Simulation summary

At the r²SCAN level, Cs₂Sc₂Sb₂O₇ (space group P-3m1) shows an electron density of states mass of 1.4 m_e, an effective density of conduction states at 300 K of 4.1e+19 per cm³, a distance to the next conduction band of 0.85 eV, a hole mass of 6.5 m_e, a hole density of states mass of 6.4 m_e and an effective density of valence states at 300 K of 4.1e+20 per cm³.

At the r²SCAN level, SrCuSeF (space group P4/nmm) shows an electron density of states mass of 0.30 m_e, an effective density of conduction states at 300 K of 4e+18 per cm³, a distance to the next conduction band of 0.62 eV, a hole mass of 1.0 m_e, a hole density of states mass of 4.0 m_e and an effective density of valence states at 300 K of 2e+20 per cm³.

At the r²SCAN level, Rb₃GaF₆ (space group P2₁/c) shows an electron density of states mass of 0.50 m_e, an effective density of conduction states at 300 K of 8.9e+18 per cm³, a distance to the next conduction band of 1.73 eV, a hole density of states mass of 29 m_e, an effective density of valence states at 300 K of 3.9e+21 per cm³ and a distance to the next valence band of 0.00 eV.

According to r2SCAN+rVV10, Eu(NH₃)₂Cl₂ (space group C2/m) has an electron density of states mass of 0.28 m_e, an effective density of conduction states at 300 K of 3.8e+18 per cm³, a distance to the next conduction band of its spin of 0.57 eV, a distance to the conduction bottom of the other spin of 0.15 eV, a hole density of states mass of 31 m_e and an effective density of valence states at 300 K of 4.4e+21 per cm³.

At the r2SCAN+U+rVV10 level, CdMnInCl₅ (space group C2/c) shows an electron density of states mass of 3.3 m_e, an effective density of conduction states at 300 K of 1.5e+20 per cm³, a distance to the next conduction band of its spin of 0.08 eV, a hole mass of 2.8 m_e, a hole density of states mass of 3.3 m_e and an effective density of valence states at 300 K of 1.5e+20 per cm³.

According to r2SCAN+rVV10, BaZrSe₂S (space group P4/mmm) has an electron density of states mass of 0.49 m_e, an effective density of conduction states at 300 K of 8.7e+18 per cm³, a distance to the next conduction band of 0.00 eV, a hole mass of 0.84 m_e, a hole density of states mass of 2.0 m_e and an effective density of valence states at 300 K of 7.3e+19 per cm³.

At the r2SCAN+U level, Sr₂UNpO₆ (space group P2₁/c) shows an electron density of states mass of 1.7 m_e, an effective density of conduction states at 300 K of 5.7e+19 per cm³, a distance to the next conduction band of its spin of 0.02 eV, a distance to the conduction bottom of the other spin of 0.41 eV, a hole mass of 6.1 m_e and a hole density of states mass of 3.1 m_e.

According to r2SCAN+rVV10, SrSb2S4 (space group Cmcm) has an electron density of states mass of 0.26 m_e, an effective density of conduction states at 300 K of 3.4e+18 per cm³, a distance to the next conduction band of 0.12 eV, a hole mass of 0.38 m_e, a hole density of states mass of 0.40 m_e and an effective density of valence states at 300 K of 6.5e+18 per cm³.

According to r2SCAN+rVV10, C₂₉H₃₂N₄O₄ (space group I-4) has an electron density of states mass of 12 m_e, an effective density of conduction states at 300 K of 1e+21 per cm³, a distance to the next conduction band of 0.00 eV, a hole mass of 19 m_e, a hole density of states mass of 13 m_e and an effective density of valence states at 300 K of 1.1e+21 per cm³.

At the r2SCAN+rVV10 level, KSrPuCl₆ (space group P-31c) shows an electron density of states mass of 21 m_e, an effective density of conduction states at 300 K of 2.3e+21 per cm³, a distance to the next conduction band of its spin of 0.00 eV, a distance to the conduction bottom of the other spin of 1.65 eV, a hole density of states mass of 24 m_e and an effective density of valence states at 300 K of 3e+21 per cm³.

According to r2SCAN+rVV10, C₁₅H₁₇NO (space group P2₁) has an electron density of states mass of 4.1 m_e, an effective density of conduction states at 300 K of 2.1e+20 per cm³, a distance to the next conduction band of 0.12 eV, a hole mass of 5.7 m_e, a hole density of states mass of 4.5 m_e and an effective density of valence states at 300 K of 2.4e+20 per cm³.

At the r²SCAN level, melilite-type Ba₂CdGe₂O₇ shows an electron density of states mass of 0.40 m_e, an effective density of conduction states at 300 K of 6.4e+18 per cm³, a distance to the next conduction band of 2.00 eV, a hole mass of 4.3 m_e, a hole density of states mass of 3.9 m_e and an effective density of valence states at 300 K of 2e+20 per cm³.